First-principles data

## SiAs4Se8 in F-43m, point defect H_i
r²SCAN+rVV10 with HSE06 band edges results
(+/−) thermodynamic transition level above the valence band edge: 0.92 eV
(+/−) thermodynamic transition level below the conduction band edge: 0.11 eV